First-principles data

VPd2Zn (space group Cmmm, orthorhombic)
functional: r2SCAN+SOC
density of states within about 0.4 eV of the Fermi level: 0.647 states/eV per atom

TiTa3 (space group C2/m, monoclinic)
functional: LDA
density of states within about 0.4 eV of the Fermi level: 1.499 states/eV per atom